At the r²SCAN level, Al2CuGd [R-3m] shows an energy of formation of -0.48 eV/atom.